PBEsol predicts that C14 Fe2W (remark: doubtful) has an E_f of -0.1 eV/atom.
PET-OMAD-S (machine-learned potential) gives AuPS4 (space group I-4) (remark: doubtful: it relaxed to a cell whose proportions differ from the given one's by over 8%) an E_f of -0.1 eV/atom.
PBE gives 4H-carborundum (P63mc starting geometry) (remark: doubtful: it includes the strain energy of another functional's geometry) an E_f of -0.3 eV/atom. Experimentally, it has a formation enthalpy of -66.6 kJ/mol (4H).
PBE+D3(BJ) predicts that GaAuH4 (space group Cmmm) has an E_f of 0.3 eV/atom.
LDA gives ordered Al0.5Ga0.5N (space group Pmma) (remark: doubtful: it includes the strain energy of another functional's geometry) an E_f of -0.9 eV/atom.
PBEsol gives Ta3C2 (space group P63/mmc) an E_f of -0.4 eV/atom.
MACE-MPA-0 (machine-learned potential) predicts that Zr2PbBaO6 (space group Cmcm) has an E_f of -3.0 eV/atom.
MACE-MPA-0 (machine-learned potential) gives ordered InGa0.5Al0.5O3 (space group Cm) an E_f of -2.0 eV/atom.